Computed values

Crystal; Space group; Case; Functional; Ionization potential [eV]
anhydrous lithium hydroxide; P4/nmm; atomically thin sheet, 2 layers; r2SCAN+D4; 5.28
scheelite-type PbWO4; I41/a; (001) surface, 8.9 Å film; MS2; 7.06
sodium zinc antimonide; -; thin film exposing the (100) face, about 9 Å thick, with Mg for the outermost Zn; DFT (PBE); 3.44
gallium aluminum nitride GaAl3N4; P3m1; (11-20)-oriented surface, 4.7 Å film; PBE0@PBE; 6.66
Al2O3; -; (100) film, about 12 Å thick; DFT (PBE); 6.93
AgPS3; C2/m; (110)-oriented surface, 17.0 Å film; vdW-DF-cx; 5.56
beryllium tin phosphide BeSnP2; I-42d; (110)-oriented surface, 7.6 Å film; r2SCAN+D3(BJ); 5.47
carbon; R-3; (10-11)-oriented surface, 13.4 Å film, hydrogen-capped; HSE06@PBE; 4.55